HSE06-D3(BJ)//r2SCAN+rVV10 predicts that the reaction SiH3* → SiH2* + H* (decomposition of an adsorbed fragment; the group's H moves to a surface Si atom that is three or more bonds from its site, and its Si atom bonds to a surface Si atom that is two bonds from its site) at the two atoms of one dimer (Si-SiH3 and Si-H) on otherwise bare Si(001)-(2×1) (surface supercell of 2.36 nm²) (remark: r2SCAN+rVV10 missed its lab check on barriers; a bare dimer is flat rather than buckled in some state; a spin crossing wasn't calculated) has an energy barrier of 0.94 eV.
r2SCAN+rVV10 predicts that the etch step (*Ge)2(*GeH)GeF + HF(g) + H2O(g) → (*Ge)2GeF2 + *GeH2 + H2O(g) (HF breaking the Ge-Ge dimer bond, with H2O as the proton's relay) on germanium (100) surface in the 2×1 reconstruction with one hydrogen atom at each end of every dimer (in-plane cell area of 1.28 nm²) (remark: this method missed its lab check on barriers) has a reaction barrier measured from the adsorbed initial state of 1.36 eV.
ωB97M-V//r2SCAN+rVV10 with a CCSD(T) cluster correction gives the reaction O-Cu(dmap)* + H2 → O-CuH* + Hdmap (co-reactant's ligand exchange; following O-H* + Cu(dmap)2 → O-Cu(dmap)* + Hdmap; the grafted Cu is bonded to one O and one OH of the surface; dmap = 1-dimethylamino-2-propoxo) on hydroxylated α-cristobalite SiO<sub>2</sub>(101) with 4.9 single silanols per nm² (surface supercell of 1.63 nm²) (remark: r2SCAN+rVV10 missed its lab check on barriers; the reference surface relaxed to a lower form) an activation energy with respect to the adsorbed reactant of 1.38 eV and a TS energy vs. separated reactants of 1.32 eV.
r2SCAN+rVV10 gives the reaction N-H* + N-ZnEt* → (N)2Zn* + C2H6 (later ligand exchange; following N-H* + ZnEt2 → N-ZnEt* + C2H6; the grafted Zn is bonded to one N and one NH2 of the surface) on β-Si<sub>3</sub>N<sub>4</sub>(0001) slab with 6.0 NH<sub>2</sub> and 6.0 NH surface sites per nm² (simulation cell of area 1.50 nm²) (remark: this method missed its lab check on barriers; a lower path may exist; may be largely strain) an energy barrier of 1.78 eV and a transition-state energy relative to the adsorbed products of 1.22 eV.